First-principles data

With DD-PBE0 on HSE06 geometries, we obtain for Si on C's site next to vanadium (V, which isn't a vacancy) on Si's site in 4H-SiC (P63mc) (4H polytype, charge +2, spin 1/2, on the hexagonal site of C and the hexagonal site of Si, about Cs symmetry, nucleus: Si with 3 C at 1.77 to 1.92 Å and 1 V at 2.17 Å, 2.17 Å from the atom with the most spin, mean of 3 alike) (remark: the isotropic part lacks core polarization) a ²⁹Si isotropic hyperfine coupling constant of 34.9 MHz and a b(²⁹Si) (A∥ = a + 2b) of 3.37 MHz.

Calculations on the Pt_Si–Se_Si pair in Si-I (charge 0, spin 1, about C3v symmetry, nucleus: Si with 4 Si at 2.36 Å, 3.81 Å from the atom with the most spin, mean of 6 alike) with PBEsol on HSE06 geometries (remark: the ground state is unsure; a mean over unlike nuclei or directions; not a gapped ground state in this method; sensitive to the k-mesh; rough, as it's sensitive to the k-mesh; the isotropic part lacks core polarization) yield a ²⁹Si isotropic hyperfine coupling constant of -8.14 MHz and a b(²⁹Si) (A∥ = a + 2b) of -0.76 MHz.